HSE06 on r²SCAN geometries run on amorphous In-Ga-Zn oxide (In:Ga:Zn = 4:2:3), O atom (bonded to 1 In, 1 Ga and 1 Zn; 2.67 Å from the defect) at an O vacancy (charge +2; the missing O was bonded to 2 In, 1 Ga and 1 Zn; nearest metals In at 2.0 Å, Zn at 2.3 Å, Ga at 2.3 Å, In at 2.7 Å and In at 3.4 Å) (remark: such values missed their lab check; a learned potential made the glass; the structure isn't a minimum in HSE06) finished: quadrupole coupling C_Q of ¹⁷O = -4.49 MHz
r2SCAN meta-GGA run on a-In–Ga–Zn–O with cation ratio In:Ga:Zn = 2:1:2, O atom (bonded to 1 In and 2 Zn; to 1 In, 1 Ga and 2 Zn without the defect; 1.59 Å from the defect) at interstitial H (charge -1; as a hydroxyl; nearest metals Zn at 2.4 Å, In at 2.5 Å, Zn at 2.7 Å, Zn at 2.7 Å and In at 2.9 Å) (remark: such values missed their lab check; a learned potential made the glass; metals trap two of the electrons, and in HSE06 such forms are almost never as stable as charge +1; includes a lasting rearrangement of the glass; the sign means little, as η is near 1) finished: quadrupole coupling C_Q of ¹⁷O = 2.84 MHz, field-gradient asymmetry η = 0.94
HSE06 on r²SCAN geometries run on amorphous InGaZnO4, O atom (bonded to 2 In and 2 Zn; 2.76 Å from the defect) at an O vacancy holding two H (charge +2; as one H on metal and a hydroxyl; the missing O was bonded to 3 In and 1 Ga; nearest metals In at 2.1 Å, In at 2.2 Å, Ga at 2.3 Å, In at 2.4 Å and Ga at 3.4 Å) (remark: such values missed their lab check; a learned potential made the glass) finished: quadrupole coupling C_Q of ¹⁷O = 1.98 MHz
LAK on r²SCAN geometries run on a-In–Ga–Zn–O with cation ratio In:Ga:Zn = 4:1:1, O atom (bonded to 2 In, 1 Ga and 1 Zn; 2.54 Å from the defect) at an O vacancy holding one H (charge +1; as H on metal; the missing O was bonded to 2 In, 1 Ga and 1 Zn; nearest metals Ga at 2.0 Å, Zn at 2.2 Å, In at 2.4 Å, In at 2.6 Å and In at 2.8 Å) (remark: such values missed their lab check; a learned potential made the glass) finished: quadrupole coupling C_Q of ¹⁷O = 2.39 MHz
r²SCAN with semicore states run on amorphous ternary oxide containing indium and gallium in a mole ratio of 1 to 1, O atom (bonded to 2 In and 1 Ga at 1.80 to 2.16 Å), defect-free, melt-quenched sample 4 (remark: such values missed their lab check; a learned potential made the glass) finished: quadrupole coupling C_Q of ¹⁷O = 4.52 MHz
r2SCAN meta-GGA run on amorphous ternary oxide containing gallium and zinc in a mole ratio of 1 to 2, O atom (bonded to 1 Ga and 2 Zn; 3.70 Å from the defect) at an O vacancy holding one H (charge -1; as H on metal; the missing O was bonded to 2 Ga and 1 Zn; nearest metals Zn at 1.6 Å, Ga at 1.8 Å, Zn at 3.0 Å, Ga at 3.2 Å and Zn at 3.3 Å) (remark: such values missed their lab check; a learned potential made the glass; metals trap two of the electrons, and in HSE06 such forms are almost never as stable as charge +1) finished: quadrupole coupling C_Q of ¹⁷O = 5.07 MHz, field-gradient asymmetry η = 0.16
LAK on r²SCAN geometries run on a-In–Ga–Zn–O with cation ratio In:Ga:Zn = 1:1:2, O atom (bonded to 3 In and 1 Zn at 1.97 to 2.30 Å), defect-free, melt-quenched sample 2 (remark: such values missed their lab check; a learned potential made the glass) finished: quadrupole coupling C_Q of ¹⁷O = 2.67 MHz
r2SCAN meta-GGA run on a-In–Ga–Zn–O with cation ratio In:Ga:Zn = 1:2:1, O atom (bonded to 3 Ga; 3.54 Å from the defect) at an O vacancy holding one H (charge -1; as H on metal; the missing O was bonded to 2 In and 1 Ga; nearest metals Ga at 1.6 Å, In at 1.9 Å, In at 2.3 Å, In at 3.2 Å and Zn at 3.3 Å) (remark: such values missed their lab check; a learned potential made the glass; metals trap two of the electrons, and in HSE06 such forms are almost never as stable as charge +1) finished: quadrupole coupling C_Q of ¹⁷O = 5.58 MHz, field-gradient asymmetry η = 0.25
HSE06 on r²SCAN geometries run on amorphous ternary oxide containing indium and zinc in a mole ratio of 1 to 1, O atom (bonded to 3 In and 1 Zn; 3.63 Å from the defect) at an O vacancy (charge 0; the missing O was bonded to 4 In; nearest metals In at 1.7 Å, In at 2.2 Å, In at 2.3 Å, In at 2.6 Å and Zn at 3.1 Å) (remark: such values missed their lab check; a learned potential made the glass; includes a lasting rearrangement of the glass) finished: quadrupole coupling C_Q of ¹⁷O = 2.49 MHz
HSE06 on r²SCAN geometries run on a-In–Ga–Zn–O with cation ratio In:Ga:Zn = 5:1:3, O atom (bonded to 2 In and 1 Ga at 1.84 to 2.14 Å), defect-free, melt-quenched sample 4 (remark: such values missed their lab check; a learned potential made the glass) finished: quadrupole coupling C_Q of ¹⁷O = 5.98 MHz
r2SCAN meta-GGA run on amorphous ternary oxide containing indium and zinc in a mole ratio of 5 to 1, O atom (bonded to 4 In; 2.52 Å from the defect) at interstitial H (charge -1; as H on metal; nearest metals In at 2.0 Å, In at 2.0 Å, In at 2.7 Å, In at 3.1 Å and In at 3.2 Å) (remark: such values missed their lab check; a learned potential made the glass; usually not the lowest form at this charge; includes a lasting rearrangement of the glass) finished: quadrupole coupling C_Q of ¹⁷O = -2.26 MHz, field-gradient asymmetry η = 0.83
HSE06 on r²SCAN geometries run on amorphous In-Ga-Zn oxide (In:Ga:Zn = 1:1:4), O atom (bonded to 4 Zn at 1.96 to 2.07 Å), defect-free, quenched sample 4 (remark: such values missed their lab check; a learned potential made the glass) finished: quadrupole coupling C_Q of ¹⁷O = 1.66 MHz
r2SCAN meta-GGA run on a-In–Ga–Zn–O with cation ratio In:Ga:Zn = 2:1:1, O atom (bonded to 1 In, 1 Ga and 1 Zn at 1.85 to 2.23 Å), defect-free, melt-quenched sample 5 (remark: such values missed their lab check; a learned potential made the glass) finished: quadrupole coupling C_Q of ¹⁷O = 3.50 MHz, field-gradient asymmetry η = 0.45
LAK on r²SCAN geometries run on amorphous ternary oxide containing indium and gallium in a mole ratio of 3 to 1, O atom (bonded to 2 In and 1 Ga; 3.86 Å from the defect) at an O vacancy holding two H (charge 0; as two H on metals; the missing O was bonded to 1 In and 2 Ga; nearest metals Ga at 1.8 Å, In at 2.2 Å, Ga at 2.5 Å, Ga at 2.9 Å and Ga at 3.5 Å) (remark: such values missed their lab check; a learned potential made the glass) finished: quadrupole coupling C_Q of ¹⁷O = 4.42 MHz
HSE06 on r²SCAN geometries run on a-In–Ga–Zn–O with cation ratio In:Ga:Zn = 5:1:6, O atom (neighbours Ga at 1.89 Å (which has 4 O), Zn at 1.90 Å (4 O), In at 2.17 Å (4 O), In at 2.36 Å (6 O); 2.44 Å from the defect) at interstitial H (charge -1; as H on metal; nearest metals Zn at 1.9 Å, In at 2.0 Å, In at 2.2 Å, Zn at 3.2 Å and Ga at 3.3 Å) (remark: such values missed their lab check; a learned potential made the glass; usually not the lowest form at this charge) finished: quadrupole coupling C_Q of ¹⁷O = 3.19 MHz, field-gradient asymmetry η = 0.19
LAK on r²SCAN geometries run on Ga₂O₃ (amorphous), O atom (bonded to 3 Ga; 3.29 Å from the defect) at interstitial H (charge -1; as a hydroxyl; nearest metals Ga at 2.6 Å, Ga at 2.6 Å, Ga at 2.8 Å, Ga at 2.9 Å and Ga at 3.1 Å) (remark: such values missed their lab check; a learned potential made the glass; metals trap two of the electrons, and in HSE06 such forms are almost never as stable as charge +1; includes a lasting rearrangement of the glass) finished: quadrupole coupling C_Q of ¹⁷O = 6.21 MHz
LAK on r²SCAN geometries run on amorphous In-Ga-Zn oxide (In:Ga:Zn = 3:1:1), O atom (bonded to 1 In and 2 Ga; to 2 In and 2 Ga without the defect; 1.95 Å from the defect) at an O vacancy (charge +2; the missing O was bonded to 1 In and 2 Ga; nearest metals Ga at 2.0 Å, In at 2.1 Å, Ga at 2.3 Å, Zn at 2.7 Å and In at 3.4 Å) (remark: such values missed their lab check; a learned potential made the glass) finished: quadrupole coupling C_Q of ¹⁷O = 5.03 MHz
LAK on r²SCAN geometries run on amorphous ternary oxide containing gallium and zinc in a mole ratio of 1 to 1, O atom (bonded to 1 Ga and 3 Zn; 2.96 Å from the defect) at interstitial H (charge -1; as a hydroxyl; nearest metals Ga at 2.2 Å, Ga at 2.4 Å, Zn at 2.4 Å, Zn at 2.6 Å and Zn at 2.7 Å) (remark: such values missed their lab check; a learned potential made the glass; metals trap two of the electrons, and in HSE06 such forms are almost never as stable as charge +1; includes a lasting rearrangement of the glass) finished: quadrupole coupling C_Q of ¹⁷O = 3.29 MHz
r2SCAN meta-GGA run on amorphous ternary oxide containing indium and gallium in a mole ratio of 1 to 2, O atom (bonded to 4 Ga at 1.89 to 2.29 Å), defect-free, melt-quenched sample 1 (remark: such values missed their lab check; a learned potential made the glass) finished: quadrupole coupling C_Q of ¹⁷O = 2.99 MHz, field-gradient asymmetry η = 0.60
r2SCAN meta-GGA run on In₂O₃ (amorphous), O atom (bonded to 3 In; 3.26 Å from the defect) at an O vacancy holding two H (charge +2; as one H on metal and a hydroxyl; the missing O was bonded to 4 In; nearest metals In at 2.1 Å, In at 2.5 Å, In at 2.8 Å, In at 2.9 Å and In at 3.5 Å) (remark: such values missed their lab check; a learned potential made the glass) finished: quadrupole coupling C_Q of ¹⁷O = 4.13 MHz, field-gradient asymmetry η = 0.34
HSE06 on r²SCAN geometries run on amorphous In-Ga-Zn oxide (In:Ga:Zn = 10:1:1), O atom (bonded to 3 In and 1 Zn; 3.79 Å from the defect) at interstitial H (charge +1; as a hydroxyl; nearest metals In at 2.6 Å, In at 2.7 Å, In at 2.8 Å, Ga at 3.0 Å and In at 3.2 Å) (remark: such values missed their lab check; a learned potential made the glass) finished: quadrupole coupling C_Q of ¹⁷O = 2.78 MHz
r2SCAN meta-GGA run on amorphous ternary oxide containing indium and zinc in a mole ratio of 1 to 3, O atom (bonded to 2 In and 2 Zn; 3.10 Å from the defect) at an O vacancy holding one H (charge -1; as H on metal; the missing O was bonded to 1 In and 3 Zn; nearest metals Zn at 2.0 Å, Zn at 2.1 Å, Zn at 2.4 Å, In at 2.5 Å and Zn at 3.1 Å) (remark: such values missed their lab check; a learned potential made the glass; it may ionize in a larger cell; metals trap two of the electrons, and in HSE06 such forms are almost never as stable as charge +1; includes a lasting rearrangement of the glass) finished: quadrupole coupling C_Q of ¹⁷O = 3.16 MHz, field-gradient asymmetry η = 0.64
LAK on r²SCAN geometries run on a-In–Ga–Zn–O with cation ratio In:Ga:Zn = 3:1:2, O atom (bonded to 3 In and 1 Zn; to 2 In and 1 Zn without the defect; 3.06 Å from the defect) at an O vacancy holding one H (charge +1; as H on metal; the missing O was bonded to 3 In and 1 Ga; nearest metals In at 2.0 Å, In at 2.2 Å, In at 2.3 Å, Ga at 2.8 Å and Zn at 3.2 Å) (remark: such values missed their lab check; a learned potential made the glass; the sign means little, as η is near 1) finished: quadrupole coupling C_Q of ¹⁷O = 2.65 MHz
HSE06 on r²SCAN geometries run on amorphous In-Ga oxide (In:Ga = 2:1), O atom (neighbours Ga at 1.91 Å (which has 4 O), Ga at 1.95 Å (6 O), In at 2.15 Å (4 O); 2.25 Å from the defect) at an O vacancy holding one H (charge +1; as H on metal; the missing O was bonded to 2 In and 1 Ga; nearest metals Ga at 1.9 Å, In at 2.0 Å, In at 2.1 Å, Ga at 3.4 Å and In at 3.6 Å) (remark: such values missed their lab check; a learned potential made the glass) finished: quadrupole coupling C_Q of ¹⁷O = 4.76 MHz, field-gradient asymmetry η = 0.28
HSE06 on r²SCAN geometries run on a-In–Ga–Zn–O with cation ratio In:Ga:Zn = 1:3:2, O atom (bonded to 1 In and 2 Ga; 2.59 Å from the defect) at interstitial H (charge -1; as a hydroxyl; nearest metals Ga at 2.4 Å, Ga at 2.5 Å, Ga at 2.5 Å, Ga at 2.7 Å and In at 3.3 Å) (remark: such values missed their lab check; a learned potential made the glass; it may ionize in a larger cell; metals trap two of the electrons, and in HSE06 such forms are almost never as stable as charge +1) finished: quadrupole coupling C_Q of ¹⁷O = 5.42 MHz
LAK on r²SCAN geometries run on a-In–Ga–Zn–O with cation ratio In:Ga:Zn = 2:2:1, O atom (bonded to 1 In and 2 Ga at 1.82 to 2.23 Å), defect-free, melt-quenched sample 3 (remark: such values missed their lab check; a learned potential made the glass) finished: quadrupole coupling C_Q of ¹⁷O = 4.71 MHz